DFT results

trigonal RhCu7Al6 (P3m1, No. 156) | r²SCAN | density 6.33 g/cm³ | energy above competing phases 42 meV/atom | cohesive energy 4.22 eV/atom | states at Fermi level 0.22 per eV per atom
Y2Si3 (Amm2) | r²SCAN+rVV10 | density 4.28 g/cm³ | energy above competing phases 118 meV/atom | cohesive energy 5.30 eV/atom | states at Fermi level 0.45 per eV per atom
1T-PdSe2 (P-3m1) | r²SCAN+rVV10 | density 7.36 g/cm³ | energy above competing phases -43 meV/atom | cohesive energy 3.61 eV/atom | states at Fermi level 0.39 per eV per atom [observed: PdSe2 (distorted pyrite-type orthorhombic, Pbca): density = 6.77 g/cm³]
monoclinic Cr3Si5B (C2, No. 5) | r²SCAN | density 5.16 g/cm³ | energy above competing phases 149 meV/atom | cohesive energy 4.58 eV/atom | states at Fermi level 0.22 per eV per atom
orthorhombic Sr2SbO2(PO4) (Cmc2_1, No. 36) | r²SCAN | density 4.39 g/cm³ | energy above competing phases 49 meV/atom | cohesive energy 5.37 eV/atom
trigonal Na2Mo3F20 (P-3, No. 147) | r²SCAN+U+rVV10 | density 3.30 g/cm³ | energy above competing phases 23 meV/atom
GaAl (P4/nmm) | revTPSS | density 4.82 g/cm³ | states at Fermi level 0.38 per eV per atom
tetragonal Ni2Rh3Cd2Zn3Al (I4mm, No. 107) | r²SCAN | density 9.48 g/cm³ | cohesive energy 3.68 eV/atom | states at Fermi level 0.404 per eV per atom
ZnV2O6 (Ccce) | r²SCAN+rVV10 | density 4.19 g/cm³ | energy above competing phases 120 meV/atom | cohesive energy 5.44 eV/atom [observed: ZnV2O6 (C2): density = 4.38 g/cm³ (single crystal, X-ray density)]
orthorhombic AuBi (Cmcm, No. 63) | r²SCAN | density 13.86 g/cm³ | energy above competing phases 12 meV/atom | cohesive energy 2.85 eV/atom | states at Fermi level 0.42 per eV per atom
cubic ordered LiMg0.25Zn0.75N (P-43m, No. 215) | r²SCAN | density 4.33 g/cm³ | energy above competing phases 2 meV/atom | cohesive energy 3.12 eV/atom
monoclinic LuTa2C3 (C2/m, No. 12) | r²SCAN | density 13.32 g/cm³ | energy above competing phases -14 meV/atom | cohesive energy 7.93 eV/atom | states at Fermi level 0.24 per eV per atom
orthorhombic Ca2Ir2Al (Immm, No. 71) | r²SCAN | density 8.00 g/cm³ | energy above competing phases -43 meV/atom | cohesive energy 5.08 eV/atom | states at Fermi level 0.33 per eV per atom
trigonal K2Ba2Ni3TeO12 (P-3m1, No. 164) | r²SCAN+U | density 5.06 g/cm³ | energy above competing phases 64 meV/atom
monoclinic MnGaO3 (C2/m, No. 12) | r²SCAN | density 5.21 g/cm³ | energy above competing phases 35 meV/atom | cohesive energy 4.96 eV/atom
triclinic Ca8Mg7Ge9O32 (P1, No. 1) | r²SCAN | density 3.78 g/cm³ | energy above competing phases 36 meV/atom | cohesive energy 5.35 eV/atom